Computed values

Within PBEsol, Cu<sub>3</sub>AlNi<sub>2</sub> (P3m1, No. 156) (in the unit cell of Ru<sub>3</sub>AlNi<sub>2</sub>) is found to have a wavenumber of the lowest-lying optical phonon at the Brillouin zone centre (negative if imaginary) of 66.08 cm-1.
MoNbPd4 (Pmmm) was studied in PET-OMAD-S (machine-learned potential), where its wavenumber of the lowest-lying optical phonon at the Brillouin zone centre (negative if imaginary) equals 88.12 cm-1.
Within PET-OMAD-S (machine-learned potential), GaSb<sub>2</sub>BAs<sub>4</sub> (P3m1, No. 156) (in the unit cell of GaAl<sub>2</sub>BAs<sub>4</sub>) is found to have a wavenumber of the lowest-lying optical phonon at the Brillouin zone centre (negative if imaginary) of -45.98 cm-1.
Within SevenNet-l3i5 (machine-learned potential), SrMgCu2 (R3m) is found to have a wavenumber of the lowest-lying optical phonon at the Brillouin zone centre (negative if imaginary) of 67.48 cm-1.